| Crystal | Space group | Theory | Atomic volume [A^3/atom] |
|---|---|---|---|
| Hf2 N2 Ti1 | No. 166 | rev-vdW-DF2 | 13.0 |